[PBEsol+U] MgO8Sn2Zn3 in C2/m, S_O center (next to 1 Mg, 2 Sn and 1 Zn), 1 out of 16: computed widest gap near the Fermi level = 1.236 eV, computed gap between filled and empty levels = 1.236 eV
[DFT-r2SCAN] SnGe2Si7 in P1, neutral Si vacancy (site 6 of 7), 30-atom cell, from the pure elements (remark: doubtful): defect formation energy = 2.3 eV
[DFT-PBEsol] AgPdSr2 in Fm-3m: volume = 26 Å³/atom
[PET-OMat-S (machine-learned potential)] Cu2In2S5Zn in P1, Si_In center (site 1 of 2), 1 out of 8: substitution energy = 0.7 eV
[MS-PBEl] Li3LaAs2, (10-10) film, about 11 Å thick, with Cu for the outermost Li: ionization energy = 4.8 eV
[DFT-r2SCAN] In3MnPt12 in P4/mmm, Mg_In center (site 1 of 2), 1 out of 6: density of states within about 0.4 eV of the Fermi level = 0.680 states/eV per atom, spin polarisation near the Fermi level = 8.17 %, net spin moment of the cell = 8.83 μB, largest spin moment on one atom = 4.131 μB
[DFT (LDA)] Cd6S5Se in R3: computed widest gap near the Fermi level = 0.956 eV, computed gap between filled and empty levels = 0.956 eV
[DFT-HSE06] InPt4Sr2Zn3 in P-4m2, Sn_In center, 1 out of 4: substitution energy = -0.1 eV